DFT results

crystal; case; functional; remark; result
a free-standing (001) film of 6 cation layers cut from polar orthorhombic (Pca21) Hf0.5Zr0.5O2; polar axis c, Hf and Zr in alternate planes, 1×2 cell, with 2 × (OH⁻ added on the positive face and H⁺ added on the negative face), doped with 2 In for Hf and 1 O vacancy per 53 Å² cell, dopants in the outermost cation layer at the polarization's positive face; PBEsol on r²SCAN+rVV10 geometries; "not checked against measurements; includes a lasting rearrangement of the host"; In solution energy with bixbyite In2O3 as the In source and monoclinic HfO2 as the sink -0.022 eV per In
a free-standing (110) film of 6 cation layers cut from rutile (P42/mnm) SnO2; 2×1 cell, bare, doped with 2 In for Sn and 1 O vacancy per 43 Å² cell, dopants in the middle layers; r²SCAN on r²SCAN+rVV10 geometries; not checked against measurements; "solution energy (taking up bixbyite In2O3 and giving off rutile SnO2) 1.172 eV per In; magnitude of the doping-induced change in the vacuum-level step 0.01 eV"